Calculated properties

PET-OMat-S (machine-learned potential) predicts that MgZn2WO6 (space group R3) has a B_0 of 143 GPa.
PBEsol predicts that FeRu3Cu2Al6 (space group I4mm) has a B_0 of 177 GPa.
PBEsol gives Pb2AlTaO6 (space group Pmm2) a B_0 of 188 GPa.
PET-OMat-S (machine-learned potential) gives LaPtC2 (space group Amm2) a B_0 of 135 GPa.
HSE06+D3(BJ) gives As2OSe2 (space group P21) a B_0 of 24 GPa.
r2SCAN gives AuCuInGaTe3Se (space group P1) a B_0 of 36 GPa.
PBEsol predicts that TaNi2Si2 (space group I4/mmm) has a B_0 of 218 GPa.
PET-MAD-S 1.6 (machine-learned potential) gives BaScAgTe2Se (space group Cmcm) a B_0 of 44 GPa.
PBEsol gives Ca3Zn3Bi2SbH3 (space group R3) a B_0 of 48 GPa.
SevenNet-l3i5 (machine-learned potential) predicts that Fe8Co3Ni (space group C2/m) has a B_0 of 263 GPa.
PBEsol predicts that Sr2LaTaSe6 (space group R-3) has a B_0 of 52 GPa.
PET-OMat-S (machine-learned potential) predicts that NaAg3TiS4 (space group P-43m) has a B_0 of 34 GPa.